Computed values

With B3LYP-D4/C-PCM, we obtain for the third saddle point along the aqueous H2O2-mediated Ti-O bond breaking of Ti(OH)3-OTi(OH)3 (cluster model for TiO2), with H2O2 keeping its O-O bond (3 further explicit waters, etchant at 1 mol/L, a path on which the metal first binds the new group; at this point: H transfer) a Ti(central)–O(leaving) bond length of 1.796 angstrom and an imaginary frequency magnitude of 744 1/cm.

With B3LYP-D4/C-PCM, we obtain for the first transition state in the aqueous cleavage of the Ti-O bond of TiF3-OSi(OH)3 (a cluster model of a silicate of Ti) by HCl (3 further explicit waters, etchant at 1 mol/L, its parts already together, a path on which the metal first binds the new group; at this point: Ti-Cl forms) a Ti(central)–O(leaving) bond length of 1.817 angstrom, an imaginary frequency magnitude of 52 1/cm, a length of the forming Ti–Cl bond of 3.520 angstrom and an angle of the bond being formed to the leaving-group bond of 73 degrees.

Calculations on the second transition state for breaking the Ti-O bond between Ti(OSiH3)2(OH) and OSiH3 with H3PO4 in water, in a cluster model of titanium silicate (3 further explicit waters, etchant at 1 mol/L, a path on which the metal first binds the new group; at this point: H transfer) with B3LYP-D4/C-PCM yield a Ti(central)–O(leaving) bond length of 2.049 angstrom and an imaginary frequency magnitude of 518 1/cm.

With B3LYP-D4/C-PCM, we obtain for the second intermediate in the aqueous cleavage of the Ti-O bond of TiF3-OSi(OH)3 (a cluster model of a silicate of Ti) by HF (3 further explicit waters, etchant at 1 mol/L, a path on which the metal first binds the new group; at this point: with the bond whole and a new group other than water on the metal) a Ti(central)–O(leaving) bond length of 2.182 angstrom.